Simulation summary

Calculations on cubic Fe3Pt (Pm-3n) (UUD spin structure) with BEEF-vdW yield a mean density of states in a window of roughly ±0.2 eV centred on EF of 1.064 states/eV per atom, a spin polarisation in the vicinity of the Fermi level of 4.42 %, a largest local magnetic moment (spin contribution) of 2.834 Bohr magnetons and an energy relative to the FM-initialized state of 174.1 meV per Fe atom. Experimentally, Fe3Pt (Cu3Au type, Pm-3m) has an ordered moment of 2.7 μB (for Fe, 4.2 K, atomically ordered).
Calculations on tetragonal Hf5Mn4Cu (P4/mmm) with N12 yield a mean density of states in a window of roughly ±0.2 eV centred on EF of 1.034 states/eV per atom, a spin polarisation in the vicinity of the Fermi level of -32.70 % and a largest local magnetic moment (spin contribution) of 0.761 Bohr magnetons.